Computed values

compound  symmetry  system  method  remark  result
reaction HF* + O* → OH* + F* on Al/Cu-terminated θ-CuAl2(101)  -  -  rev-vdW-DF2  not checked against measurements  reaction energy at infinite separation of the adsorbed species -0.82 eV
alpha-quartz germanium oxide  P3₁21, #152  nitrogen-hydrogen pair (N_O–Hᵢ), +1 charge state, S = 1/2, symmetry close to C1  DFT-HSE06  -  N↑ − N↓ summed over all Ge atoms -0.01 electrons; N↑ − N↓ summed over all H atoms 0.05 electrons; N↑ − N↓ summed over all N atoms 0.87 electrons; N↑ − N↓ summed over all O atoms 0.10 electrons
amorphous phase of In-Ga-Zn-O with 1:2:1 cation stoichiometry  -  O atom (neighbours Ga at 1.86 Å (which has 4 O), Ga at 1.92 Å (3 O), Ga at 1.93 Å (4 O); 2.87 Å from the defect) at an O vacancy holding one H (charge 0; as H on metal; the missing O was bonded to 1 In and 2 Ga; nearest metals Ga at 1.8 Å, Ga at 2.3 Å, Ga at 3.1 Å, In at 3.4 Å and Ga at 3.5 Å)  DFT-r2SCAN  not checked against measurements; a learned potential made the glass; this form is never the stable one in HSE06  isotropic ¹⁷O hyperfine constant a_iso -69.9 MHz; principal value of A(¹⁷O) with the smallest magnitude -59.8 MHz; ¹⁷O hyperfine coupling Ayy (intermediate-magnitude principal value) -60.0 MHz; largest-magnitude principal value of the ¹⁷O hyperfine tensor -89.8 MHz
amorphous GaZnO_x (Ga/Zn = 2/1)  -  Ga atom (with a share of the trapped electrons; neighbours O at 1.89, 1.91 and 1.97 Å; nearest metal Ga at 2.53 Å; 3.12 Å from the defect) at an O vacancy holding one H (charge -1; as H on metal; the missing O was bonded to 2 Ga and 1 Zn; nearest metals Ga at 1.8 Å, Ga at 1.9 Å, Ga at 3.1 Å, Ga at 3.1 Å and Zn at 3.3 Å)  LAK ΔSCF on r²SCAN geometries  not checked against measurements; a learned potential made the glass; metals trap two of the electrons; without the cell's charged background, about 0.2 eV higher per unit of positive charge  Ga 2p binding energy relative to the average for gallium in the defect-free film -0.37 eV
HfO₂ in the tetragonal P42/nmc phase with 3.12% scandium and 3.12% vanadium substitution on the cation sublattice  -  relaxed lattice parameters and positions (zero stress), one Hf₃₀ScVO₆₄ SQS, no configurational averaging  r²SCAN+rVV10  -  cell volume per cation 32.99 Å³
short-circuited RuO₂(100)/Pca2_1-Hf₀.₅Zr₀.₅O₂(001)/RuO₂(100) heterostructure with each electrode terminated by its O plane  -  8 cation planes thick, ordered alloy, rutile RuO2 strained to fit the film, abrupt single-domain model, polarization counted from cubic fluorite, with 1 O removed for each outermost cation at its top interface, at the top electrode  RPBE on r²SCAN+rVV10 geometries  the same calculation in r2SCAN+rVV10 missed its lab check; an electrode reconstructed; sensitive to spin; includes any change in the interface's bonding  ΔΦB for electrons (P away from electrode − P toward electrode) -0.17 eV
hexagonal hafnium diboride (HfB₂)  P6/mmm, #191  iridium substitutional on boron (Ir_B)  RPBE on r²SCAN geometries  not checked against measurements; may not be converged with the cell's size  Ir impurity formation energy, referenced to bulk Ir and bulk B 4.57 eV
bixbyite indium sesquioxide  Ia-3, #206  molybdenum-nitrogen pair (Mo_In–N_O), charge +1, spin 1/2, on the In site with 6 O at a mean 2.19 Å, about C1 symmetry, nucleus: O with 1 Mo at 2.00 Å and 3 In at 2.27 Å, 2.0 Å from the atom with the most spin  DFT-HSE06  -  ¹⁷O Fermi contact term -2.63 MHz; axial component of the ¹⁷O hyperfine tensor, (A∥ − A_iso)/2 -6.09 MHz; ¹⁷O nuclear quadrupole coupling e²Qq/h 2.08 MHz; asymmetry parameter η 0.51; ∫(ρ↑ − ρ↓) dV over the atom's Voronoi cell 0.047 electrons; Np↑ − Np↓ in the atom's PAW sphere 0.020 electrons
Si atom adsorbed on the Rh(100) surface  -  -  rev-vdW-DF2  -  shortest interfacial Si–Rh bond, adsorbate Si to surface Rh 2.34 Å
α-cristobalite SiO₂(101) surface with 4.9 single silanol groups per nm²  -  Ga atom (in C12H31GaN3; bonded to 3 N, and to O of the surface) of reacted Ga(NEt2)3 (turned into C12H31GaN3 (with H from the slab, on O)), coverage 0.61 × 10¹⁴ cm⁻²  PBEsol ΔSCF on r²SCAN+rVV10 geometries  its lab check passed, but had no case like this; its calibration, in a metal, may not carry over; other products may be lower  BE(Ga 2p3/2) relative to E_vac of the surface prior to adsorption (single-line experimental calibration) 1122.75 eV
GaAlAs₂ (P-4m2) doped with carbon to 3.4×10²⁰ cm⁻³ (1.56% of the arsenic sites)  -  ordered alloy, periodic dopants in charge state q = 0, undoped lattice parameters from r2SCAN, w/o SOC  TASK on r²SCAN geometries  not checked against measurements  zone-folding-corrected Fermi velocity ratio vF(doped)/vF(undoped band) 0.98; Bloch character of the unfolded band at the Fermi energy 98 %; relative C weight in the band's Fermi-surface states 0.9 %; wavefunction weight of the undoped band on the replaced atom at kF 1.2 %
orthorhombic hafnium dioxide (HfO₂)  Pca2₁, #29  scandium-vacancy pair (Sc_Hf–V_O), charge +2, spin 1/2, on the O site with 3 Hf at a mean 2.10 Å, about C1 symmetry, nucleus: Hf with 7 O at 2.03 to 2.24 Å, 2.24 Å from the atom with the most spin  DFT-HSE06  the electron may be partly the host's own; the isotropic part lacks core polarization  ¹⁷⁷Hf isotropic hyperfine parameter a_iso -15.7 MHz; dipolar ¹⁷⁷Hf hyperfine coupling constant T (A∥ = a_iso + 2T) -0.66 MHz
(01-12) surface of α-AlF₃ at its pentacoordinate site  -  reaction Al* + 3 F* + NMe3(g) → Al vacancy + AlF3(NMe3)(g) at a top Al atom (originally bonded to 5 F), 1.92 nm² supercell  RPBE//r²SCAN+rVV10  not checked against measurements  overall energy of reaction per atom etched 1.73 eV
(111)-oriented copper with 6.1 × 10¹⁴ iodine atoms/cm² added to its bare surface  -  recoil ejection of I from the surface, outermost surface I, 3-fold coordinated to Cu, kicked straight out along the normal, lateral cell area 0.66 nm², 0 K  RPBE on r²SCAN geometries  the same calculation in r2SCAN missed its lab check on differences between elements' cohesive energies  E_removal (neutral I to infinite separation, unrelaxed) 2.09 eV
wurtzite beryllium monoxide  -  tantalum interstitial (Taᵢ)  DFT-r2SCAN  the guest may have taken a host atom's site; this charge state isn't settled  d_min(Ta–O), q = +4 1.87 Å; d_min(Ta–O), q = +3 1.91 Å; d_min(Ta–O), q = +1 1.97 Å
In-centred dangling bond with As₂O₂ back-bonding near the In-terminated InAs(001)/Al₂O₃ interface  -  1.0 Å into the InAs from interface 1, the upper cation-terminated (001) face of InAs against Al2O3, total charge 0, reaction: In• + H2O → In-OH + H  DFT-HSE06  one path at one site in one model; the released atom ends up bonded, not free; the end is hardly a minimum; the climb out of an intermediate well exceeds this barrier; more than one step, with one saddle converged; not checked against measurements  barrier height for the reverse reaction 0.02 eV
first intermediate in the aqueous cleavage of the Si-Si bond of SiF3-Si(GeH3)3 (a cluster model of SiGe) by water  -  3 further explicit waters, in pure water, associative path; at this point: adduct  ωB97M-V/SMD//B3LYP-D4  -  Si–Si(leaving group) Wiberg bond index 0.85; IAO charge on the central Si atom 1.69 e; IAO partial charge of the leaving silicon atom -0.14 e; WBI(Si–O, new bond) 0.66
hexagonal molybdenum monophosphide (MoP)  P-6m2, #187  self-supporting film (orientation (0001), thickness 3.02 nm), 19 atomic layers thick, Mo-terminated top and bottom, top side covered with 5.5 ordered O adatoms per nm²  PBEsol on rescaled r²SCAN geometries  this method missed its lab check on elements' work functions  WF (avg. of top and bottom faces) 4.51 eV
cubic zirconium trialuminide (Al₃Zr)  Pm-3m, #221  carbon-vacancy pair (Cᵢ–V_Zr)  DFT-r2SCAN  -  relaxation volume in a 216-site supercell -1.9 Å³; d_min(defect–Al) 1.98 Å; offset of the C atom from the centre of the vacant lattice site 1.88 Å; Bader charge on the C point-defect atom -3.23 e
c-boron nitride  -  Auᵢ migration, path: the lowest for long-range travel, charge -1  DFT-HSE06  not checked against measurements  migration barrier 5.88 eV; migration volume ΔVm = ∂Em/∂P 2.4 Å³; lowest slope of migration energy vs. tensile biaxial strain in the (001) plane among hop orientations -208 meV/%; rate of change of the diffusion barrier with equibiaxial tensile strain in the (001) plane, highest value over orientations 41 meV/%; smallest signed change in migration barrier per unit tensile strain over all orientations, uniaxial stress along [110] -263 meV/%; max. dE_m/dε over orientations (uniaxial stress ∥ [110], tensile ε > 0) 62 meV/%
gas-phase dissociation Nb(tBu)F4⁺ → Nb(tBu)F3⁺ + F  -  -  ωB97M-V//ωB97X-D3(BJ)  not checked against measurements; the ion is at best metastable  ΔE_diss(0 K) 3.59 eV
the aqueous cleavage of the Si-N bond of Si(NH2)3-NH2 (a cluster model of silicon nitride) by acid hydrolysis with H3O⁺  -  6 further explicit waters, etchant at 1 mol/L, associative path  ωB97M-V/C-PCM//B3LYP-D4  this method missed its lab check; in ωB97M-V/SMD it lies below a neighboring minimum, so is no barrier from that side  Gibbs energy ΔG of transition state 2 (transfer of hydrogen) relative to the infinitely separated reactants at 25 °C -15.7 kJ/mol; ΔG(separated reactants → TS3) at 25 °C with 2 H transfers in TS3 -11.1 kJ/mol
clean silver (111) surface  -  ordered monolayer of the carboxylic acid C3H6O2 (R-COOH → RCOO* + ½ H2, R = ethyl), coverage 5.56 molecules nm⁻², 2 per surface cell  rev-vdW-DF2  this kind of calculation missed its lab check  adlayer thickness from the outermost atom of the uncoated surface to that of the adsorbates, disregarding hydrogen 4.4 Å
orthorhombic zirconium disilicide (ZrSi₂)  Cmcm, #63  V_Si–Cl complex, energetically preferred Si site, 10 Si and 4 Zr in the coordination shell of Cl  RPBE on rescaled r²SCAN geometries  not checked against measurements; includes the vacancy's move to another kind of site  Eb of interstitial Cl to the vacancy (no ZPE, Eb > 0 for attraction) 3.49 eV; zero-point-corrected vacancy binding energy E_bind of interstitial Cl (ZPE from r2SCAN, positive when binding is favorable) 3.50 eV
Ge(100)-(2×1), with one F on each dimer atom  -  etch step (*Ge)2(*GeF)GeF + HF(g) → (*Ge)2GeF2 + *GeHF (HF breaking the Ge-Ge dimer bond), 1.28 nm² cell  r²SCAN+rVV10  -  ZPE(TS) − ZPE(adsorbed reactant) -0.04 eV; ZPE correction to the reactant adsorption energy 0.06 eV
HfO2/SiO2 on Si(001)  -  O vacancy (charge 0; 2.7 Å into the amorphous HfO2 from the SiO2/HfO2 interface nearest the channel's upper face; nearest its centre are Hf at 2.0 Å, Hf at 2.1 Å and Hf at 2.2 Å) in a stack  PBEsol on HSE06 geometries  atoms' shifts narrowly missed their lab check; one small model of the interface  defect-induced initial-state Hf 4f core-level shift for one atom 3.5 Å from the defect center -0.01 eV; defect-induced initial-state O 1s binding-energy shift averaged over 2 atoms 3.6 Å from the defect center 0.00 eV
Ni(CO)₄* → Ni(CO)₃* + CO* step on a mixed Al/Ni-terminated NiAl(110) slab carrying 2.1 co-adsorbed CH₃CH(CH₂)CH₃ per nm²  -  supercell area of 0.94 nm²  optB88-vdW//rev-vdW-DF2  the same calculation in rev-vdW-DF2 missed its lab check on clean surfaces' barriers; no saddle, as the path falls straight to the products  E_max of the proposed path vs. gas-phase reactant -1.48 eV
Si₃H₈ on the Si-terminated (110) surface of Mo₃Si precovered with 5.9 I/nm²  -  supercell area of 1.35 nm²  r²SCAN+rVV10//rev-vdW-DF2  the same calculation in rev-vdW-DF2 missed its lab check on clean surfaces; it may split as it lands  adsorption energy, with more negative values meaning stronger binding -0.39 eV
outward diffusion of H at the TiN(100) surface  -  H areal density 1.4 nm⁻², from the energetically preferred site 2.15–4.3 Å below the surface to that in the top 2.15 Å  RPBE on rescaled rev-vdW-DF2 geometries  not checked against measurements  effective barrier for the overall process, ZPE not included 0.63 eV
amorphous GaZnO_x (Ga/Zn = 1/2)  -  O atom (bonded to 1 Ga and 2 Zn; 3.95 Å from the defect) at interstitial H (charge +1; as a hydroxyl; nearest metals Zn at 2.2 Å, Ga at 2.5 Å, Zn at 2.5 Å, Zn at 2.9 Å and Ga at 3.0 Å)  DFT-r2SCAN  not checked against measurements; a learned potential made the glass; without the cell's charged background, about 0.2 eV higher per unit of positive charge; with the core hole its sign may differ  initial-state contribution to the O 1s binding energy shift from the average over O atoms in the defect-free film -0.67 eV; O 1s BE shift (initial state only, same atom, defective minus pristine) 0.10 eV
MoSSe bilayer sliding from AbA BcB to AbA CaC stacking, lower layer Se-Mo-S and upper layer S-Mo-Se from the bottom  -  under -2% biaxial strain, stacking listed bottom to top, anions in uppercase  DFT (LDA)  not checked against measurements  single-layer 2D elastic constant C11 157.3 N/m; single-layer 2D elastic constant C12 32.6 N/m
β-gallia  C2/m, #12  sulfur-vacancy pair (S_O–V_O), first O site 3-coordinate by Ga, mean 1.91 Å, second O site 3-coordinate by Ga, mean 1.87 Å, spin-only moments 1 μB (charge +1) and 0 μB (charge 0), charge +1 in a higher-lying local minimum  DFT-HSE06  one charge is never the lowest (negative U); such values missed their lab check  PL band width W(0 K) for electron capture by the +1 state 0.51 eV